At the GGA-PBEsol level, Y<sub>2</sub>SiGe (space group Amm2) shows a transverse acoustic velocity v<sub>T</sub> in polycrystalline form of 3.459 km/s and an elastic Debye temperature θ<sub>D</sub> of 409.5 K. At the r²SCAN level, Hf2Si (space group Pnma) shows a transverse acoustic velocity v<sub>T</sub> in polycrystalline form of 2.302 km/s and an elastic Debye temperature θ<sub>D</sub> of 287.5 K. According to GGA-PBEsol, Y<sub>2</sub>ScAlN<sub>4</sub> (space group Cmmm) has a transverse acoustic velocity v<sub>T</sub> in polycrystalline form of 4.849 km/s and an elastic Debye temperature θ<sub>D</sub> of 690.4 K. At the SevenNet-l3i5 (machine-learned potential) level, Mg<sub>2</sub>TiSiN<sub>4</sub> (space group Pmc2<sub>1</sub>) shows a transverse acoustic velocity v<sub>T</sub> in polycrystalline form of 4.609 km/s and an elastic Debye temperature θ<sub>D</sub> of 675.2 K. According to GGA-PBEsol, bismuth tantalate (space group P2/c) has a transverse acoustic velocity v<sub>T</sub> in polycrystalline form of 2.476 km/s and an elastic Debye temperature θ<sub>D</sub> of 348.4 K. According to r²SCAN, B2Al4As5P (space group P3m1) has a transverse acoustic velocity v<sub>T</sub> in polycrystalline form of 3.771 km/s and an elastic Debye temperature θ<sub>D</sub> of 463.1 K. At the GGA-PBEsol level, iron mononitride (space group I4/mmm) shows a transverse acoustic velocity v<sub>T</sub> in polycrystalline form of 3.463 km/s and an elastic Debye temperature θ<sub>D</sub> of 577.2 K. At the EAM (force field) level, Pd<sub>4</sub>AgAu<sub>2</sub> (space group C2/m) shows a transverse acoustic velocity v<sub>T</sub> in polycrystalline form of 1.666 km/s and an elastic Debye temperature θ<sub>D</sub> of 224.5 K. According to GGA-PBEsol, La<sub>2</sub>Ni<sub>17</sub> (space group R-3m) has a transverse acoustic velocity v<sub>T</sub> in polycrystalline form of 2.943 km/s and an elastic Debye temperature θ<sub>D</sub> of 422.0 K. According to PET-MAD-S 1.6+D3(BJ) (machine-learned potential), CsKTl<sub>2</sub>Se<sub>4</sub> (space group I4) has a transverse acoustic velocity v<sub>T</sub> in polycrystalline form of 1.424 km/s and an elastic Debye temperature θ<sub>D</sub> of 149.5 K. According to MACE-MPA-0 (machine-learned potential), Ba3SrAu2O (space group P1) has a transverse acoustic velocity v<sub>T</sub> in polycrystalline form of 1.355 km/s and an elastic Debye temperature θ<sub>D</sub> of 139.8 K. According to GGA-PBEsol, Cr2FePt9 (space group P4/mmm) has a transverse acoustic velocity v<sub>T</sub> in polycrystalline form of 2.430 km/s and an elastic Debye temperature θ<sub>D</sub> of 332.8 K.